First-principles data

| formula | symmetry | theory | result |
|---|---|---|---|
| cubic Co4MgLa | F-43m | r2SCAN | density 7.25 g/cm3; E_compound − E_competing phases 147 meV atom⁻¹; cohesion energy 4.00 eV atom⁻¹; DOS at EF 1.22 per eV per atom |
| tetragonal Pt5Ni | I4/mmm | r2SCAN | cell volume per atom 14.7 A^3/atom |
| orthorhombic NbOF3 | Imm2 | r2SCAN | cell volume per atom 13.3 A^3/atom |
| triclinic Be7Cd31Tl2S40 | P1 | r2SCANh | net magnetic moment μ 0.00 μ_B/atom |